{"compound": "θ-Ni2Si", "space_group": "P63/mmc", "expt.": "Ni2Si (Pnma): band gap = 0 eV (metallic, no gap)", "method": "SCAN", "calculated band gap [eV]": 0.00}
{"compound": "MgZnW2O8", "space_group": "P2, monoclinic", "method": "PBEsol", "calculated smallest direct gap [eV]": 3.020}
{"compound": "Sn2SeTe3", "space_group": "P-6m2, hexagonal", "method": "rev-vdW-DF2", "energy of formation [eV per atom]": -0.07}
{"compound": "SnSi2Ge3", "space_group": "P3m1, trigonal", "system": "under uniaxial strain of +1% in the [0001] direction", "method": "r2SCAN", "energy relative to the unstrained cell [meV/atom]": 1.106, "uniaxial stress, positive in tension [GPa]": 1.496}
{"compound": "MgCuO2", "space_group": "Pm", "method": "SevenNet-0 (machine-learned potential)", "energy of formation [eV per atom]": -1.49}
{"compound": "LiCrIrO4", "space_group": "P4_322, tetragonal", "method": "PBE+U", "net moment [μB per atom]": 0.00}
{"compound": "Fe2Co3Au3", "space_group": "Pmmm, orthorhombic", "system": "8 GPa", "method": "PW91", "net moment [μB per atom]": 1.37}
{"compound": "Ba2ZrTiO6", "space_group": "P4/mmm, tetragonal", "method": "r2SCAN", "remark": "doubtful: it includes the strain energy of another functional's geometry", "energy of formation [eV per atom]": -3.54}
{"compound": "TiSiO4", "space_group": "P-3m1", "method": "PBE", "hole mass (harmonic mean over directions) [m_e]": 1.138}
{"compound": "AgGaOTe", "space_group": "R3m", "system": "at 4 GPa", "method": "LDA", "volume [Å³ per atom]": 16.6}
{"compound": "Ni2In-type MnNiGe", "system": "-3% equibiaxial strain in (0001)", "method": "LDA", "density of states within about 0.2 eV of the Fermi level [states/eV per atom]": 0.601, "spin polarisation near the Fermi level [%]": -10.11, "largest spin moment on one atom [μB]": 2.396}
{"compound": "Ag4CTe6O", "space_group": "P-62m, hexagonal", "method": "SevenNet-0 (machine-learned potential)", "energy of formation [eV per atom]": 0.21}
{"compound": "Na2VAlO4", "space_group": "C2/m", "system": "spins alternating (110) planes", "method": "PBE", "density [g/cm³]": 3.810, "mean distance to the nearest neighbour [Å]": 2.073}
{"compound": "SnBiSbTe4", "system": "sheet", "method": "PBEsol", "ionization potential [eV]": 5.15}
{"compound": "ε-Fe", "method": "optB88-vdW", "density of states within about 0.2 eV of the Fermi level [states/eV per atom]": 1.239, "mean Fermi velocity [10⁵ m/s]": 3.675}
{"compound": "CuPt-ordered Ga2PAs", "space_group": "R3m, rhombohedral", "method": "PBE", "volume [Å³ per atom]": 22.2}